First-principles data

[r2SCAN-D4//ωB97X-D3(BJ)] the gas-phase dissociative ionization e⁻ + Ta(NtBu)(OH)2 → Ta(NtBu)(OH)⁺ + OH + 2 e⁻ (remark: not checked against measurements): 0 K thermochemical threshold energy = 12.00 eV
[ωB97M-V//ωB97X-D3(BJ)] the gas-phase dissociative electron attachment e⁻ + SbCl2(SMe) → SbCl2 + SMe⁻ (remark: not checked against measurements): 0 K thermochemical threshold energy = 0.69 eV
[PBE0-D3(BJ)//ωB97X-D3(BJ)] the gas-phase dissociative ionization e⁻ + TaMeCl2 → TaMeCl + Cl⁺ + 2 e⁻ (remark: not checked against measurements; a ground state's spin is unsure): 0 K thermochemical threshold energy = 18.05 eV
[r2SCAN-D4//ωB97X-D3(BJ)] gas-phase VO⁺ production via e⁻ + VO(OH) → VO⁺ + OH + 2e⁻ (remark: not checked against measurements): 0 K thermochemical threshold energy = 11.85 eV
[CCSD(T)//ωB97X-D3(BJ)] process HfI4(g) + e⁻ → HfI3(g) + I⁺(g) + 2e⁻ (remark: not checked against measurements; includes a large, rough spin-orbit shift): 0 K thermochemical threshold energy = 13.91 eV
[r2SCAN-D4//ωB97X-D3(BJ)] gas-phase dissociative ionization e⁻ + GeH2(NMe2)2 → GeH2(NMe2) + NMe2⁺ + 2 e⁻ (remark: not checked against measurements; a ground state's spin is unsure; the ion is taken intact, though it has a lower isomer): 0 K thermochemical threshold energy = 11.25 eV
[ωB97M-V//ωB97X-D3(BJ)] gas-phase dissociative electron attachment e⁻ + InMe2(SiCl3) → InMe(SiCl3)⁻ + CH3 (remark: not checked against measurements): 0 K thermochemical threshold energy = 0.23 eV
[ωB97M-V//ωB97X-D3(BJ)] dissociative attachment process e + LaCl2I → Cl⁻ + LaClI in the gas phase (remark: not checked against measurements): 0 K thermochemical threshold energy = 1.80 eV
[PBE0-D3(BJ)//ωB97X-D3(BJ)] the gas-phase dissociative ionization e⁻ + GeO(OH) → Ge(OH)⁺ + O + 2 e⁻ (remark: not checked against measurements): 0 K thermochemical threshold energy = 10.98 eV
[ωB97M-V//ωB97X-D3(BJ)] gas-phase ion-pair formation e⁻ + MgEt(NH2) → MgEt⁺ + NH2⁻ + e⁻ (remark: not checked against measurements): 0 K thermochemical threshold energy = 9.33 eV
[PBE0-D3(BJ)//ωB97X-D3(BJ)] gas-phase dissociative ionization e⁻ + Ru(tBu-dad) → Ru⁺ + tBu-dad + 2 e⁻, tBu-dad: 1,4-di-tert-butyl-1,4-diazabutadiene (remark: not checked against measurements; a ground state's spin is unsure; an atom's spin-orbit lowering may be too small): 0 K thermochemical threshold energy = 9.70 eV
[PBE0-D3(BJ)//ωB97X-D3(BJ)] formation of the CF3CCH2⁺ fragment ion via e⁻ + CF3CF=CH2 → CF3CCH2⁺ + F + 2e⁻ in the gas phase, parent molecule: 2,3,3,3-tetrafluoropropene: 0 K thermochemical threshold energy = 14.47 eV
[CCSD(T)//ωB97X-D3(BJ)] dissociative attachment process e + MoCl(CO)3 → Cl + Mo(CO)3⁻ in the gas phase (remark: not checked against measurements): 0 K thermochemical threshold energy = 2.23 eV
[B2GP-PLYP-D3(BJ)//ωB97X-D3(BJ)] gas-phase dissociative electron attachment e⁻ + SiMe2(iBu) → SiMe2 + iBu⁻ (remark: not checked against measurements): 0 K thermochemical threshold energy = 2.60 eV
[ωB97M-V//ωB97X-D3(BJ)] the gas-phase dissociative electron attachment e⁻ + VO2F → VO2⁻ + F (remark: not checked against measurements; unsure, as CCSD(T) disagrees): 0 K thermochemical threshold energy = 3.59 eV
[r2SCAN-D4//ωB97X-D3(BJ)] TaF3(OH)⁺ formation from gas-phase TaF4(OH) (e⁻ + TaF4(OH) → TaF3(OH)⁺ + F + 2e⁻) (remark: not checked against measurements): 0 K thermochemical threshold energy = 13.04 eV
[B2GP-PLYP-D3(BJ)//ωB97X-D3(BJ)] gas-phase dissociative ionization e⁻ + CH3CHFCH3 → iPr + F⁺ + 2 e⁻, parent molecule: 2-fluoropropane (remark: this method's mean absolute error is over its lab check's limit): 0 K thermochemical threshold energy = 22.18 eV
[PBE0-D3(BJ)//ωB97X-D3(BJ)] electron-impact ion-pair formation from gas-phase GaH2(OH) yielding GaH2⁺ and OH⁻ (remark: not checked against measurements): 0 K thermochemical threshold energy = 9.90 eV
[CCSD(T)//ωB97X-D3(BJ)] electron-impact ion-pair formation from gas-phase C2H3Cl yielding CHCl⁺ and CH2⁻, parent molecule: chloroethylene (remark: not checked against measurements): 0 K thermochemical threshold energy = 15.52 eV
[ωB97M-V//ωB97X-D3(BJ)] gas-phase dissociative ionization e⁻ + AlMe2(SiMe3) → AlMe2 + SiMe3⁺ + 2 e⁻ (remark: not checked against measurements): 0 K thermochemical threshold energy = 9.07 eV
[PBE0-D3(BJ)//ωB97X-D3(BJ)] gas-phase dissociative electron attachment e⁻ + AsMe2(iPr) → AsMe(iPr) + CH3⁻ (remark: not checked against measurements): 0 K thermochemical threshold energy = 2.79 eV
[ωB97M-V//ωB97X-D3(BJ)] the gas-phase dissociative ionization e⁻ + YH3 → YH2⁺ + H + 2 e⁻ (remark: not checked against measurements): 0 K thermochemical threshold energy = 9.26 eV
[ωB97M-V//ωB97X-D3(BJ)] gas-phase dissociative ionization e⁻ + TiEtCl3 → TiCl3⁺ + C2H5 + 2 e⁻ (remark: not checked against measurements): 0 K thermochemical threshold energy = 11.16 eV
[B2GP-PLYP-D3(BJ)//ωB97X-D3(BJ)] the gas-phase ion-pair formation e⁻ + Ge(tBu)Cl3 → GeCl3⁻ + tBu⁺ + e⁻ (remark: not checked against measurements): 0 K thermochemical threshold energy = 6.10 eV
[B2GP-PLYP-D3(BJ)//ωB97X-D3(BJ)] process PF2Br(g) + e⁻ → PFBr(g) + F⁺(g) + 2e⁻ (remark: not checked against measurements): 0 K thermochemical threshold energy = 22.52 eV
[ωB97M-V//ωB97X-D3(BJ)] gas-phase dissociative electron attachment e⁻ + YH(vinyl)2 → Y(vinyl)2 + H⁻ (remark: not checked against measurements): 0 K thermochemical threshold energy = 2.44 eV
[r2SCAN-D4//ωB97X-D3(BJ)] gas-phase SnH3⁺ production via e⁻ + SnH3(CF3) → SnH3⁺ + CF3 + 2e⁻ (remark: not checked against measurements): 0 K thermochemical threshold energy = 10.34 eV
[B2GP-PLYP-D3(BJ)//ωB97X-D3(BJ)] electron attachment to an isolated AlCl2(OSiH3) molecule with dissociation into neutral AlCl2 and the SiH3O⁻ anion (remark: not checked against measurements): 0 K thermochemical threshold energy = 2.55 eV
[PBE0-D3(BJ)//ωB97X-D3(BJ)] gas-phase dissociative ionization e⁻ + Fe(dmbd)(CO)2 → Fe(CO)2⁺ + dmbd + 2 e⁻, dmbd: 2,3-dimethylbutadiene (remark: not checked against measurements; a ground state's spin is unsure): 0 K thermochemical threshold energy = 8.47 eV
[ωB97M-V//ωB97X-D3(BJ)] GaFBr⁺ formation from gas-phase GaFBr2 (e⁻ + GaFBr2 → GaFBr⁺ + Br + 2e⁻) (remark: not checked against measurements): 0 K thermochemical threshold energy = 11.85 eV
[r2SCAN-D4//ωB97X-D3(BJ)] the gas-phase dissociative ionization e⁻ + Ni(dmamp)2 → Ni(dmamp) + dmamp⁺ (rearranged) + 2 e⁻, dmamp: 1-dimethylamino-2-methyl-2-propoxo (remark: not checked against measurements): 0 K thermochemical threshold energy = 9.55 eV
[CCSD(T)//ωB97X-D3(BJ)] dissociative attachment process e + AsH2(NCO) → H + AsH(NCO)⁻ in the gas phase (remark: not checked against measurements): 0 K thermochemical threshold energy = 1.23 eV